Computed values

crystal	symmetry	system	theory	remark	³¹P Fermi contact hyperfine constant [MHz]	³¹P anisotropic hyperfine coupling constant b (A∥ = a + 2b) [MHz]
alpha-quartz germanium(IV) oxide	-	aluminum on the germanium site complexed with phosphorus on the germanium site (Al_Ge–P_Ge), charge +1, spin 1/2, about C1 symmetry, nucleus: P with 4 O at 1.52 to 1.55 Å, part of the defect, 4.12 Å from the atom with the most spin	PBEsol on HSE06 geometries	HSE06, which gave the structure, may spread the hole too far; the isotropic part lacks core polarization; in a test radical the isotropic part was over 25% off the all-electron value	-0.87	0.32
Si2N2O	Cmc21	P on Si's site next to P on Si's site, charge -1, spin 1/2, about C1 symmetry, nucleus: P with 1 O at 1.62 Å and 1 N at 1.73 Å, part of the defect and with the most spin	PBEsol on HSE06 geometries	this charge is never the stable one; the isotropic part lacks core polarization; in a test radical the isotropic part was over 25% off the all-electron value	150	273
4H-SiC	P63mc	P on Si's site next to vanadium (V, which isn't a vacancy) on Si's site, 4H polytype, charge 0, spin 1, on the quasi-cubic site of Si and the quasi-cubic site of Si, about C1 symmetry, nucleus: P with 4 C at 1.76 to 1.83 Å, part of the defect, 3.11 Å from the atom with the most spin	HSE	the isotropic part lacks core polarization	45.9	2.42
GaP (gallium monophosphide)	-	tantalum on the gallium site (Ta_Ga), charge 0, spin 1, about Td symmetry, nucleus: P with 4 Ga at 2.35 to 2.36 Å, 5.96 Å from the atom with the most spin, mean of 12 alike	r²SCAN on HSE06 geometries	the isotropic part lacks core polarization	6.49	0.82